Computed values

1. Au3CsTe2 [P-3m1]: r2SCAN+rVV10 with independent particles and HSE06's gap electronic permittivity by independent particles 7.12, spread of the onset of absorption between polarisations 0.01 eV, limiting solar efficiency of a film 30 nm thick 4.3 %, absorption coefficient at 589 nm 0.00 per μm
2. AlSeF [P-6m2]: r2SCAN+rVV10 with independent particles and HSE06's gap electronic permittivity by independent particles 3.96, spread of the onset of absorption between polarisations 0.34 eV, limiting solar efficiency of a film 500 nm thick 4.2 %, absorption coefficient at 589 nm 0.14 per μm
3. ordered GeI0.5Cl1.5 [P2_1/m]: r2SCAN+rVV10 with independent particles and HSE06's gap electronic permittivity by independent particles 5.15, Abbe number 12.7, spread of the onset of absorption between polarisations 0.44 eV, limiting solar efficiency of a film 500 nm thick 2.7 %, absorption coefficient at 589 nm 0.00 per μm
4. SiBCP [R3m]: an independent-particle absorption spectrum (r2SCAN, shifted to HSE06's gap) electronic permittivity by independent particles 7.46, long-wave birefringence by independent particles 0.044, long-wave refractive index by independent particles 2.73, spread of the onset of absorption between polarisations 0.69 eV, calculated height of the onset of absorption above the band gap 1.46 eV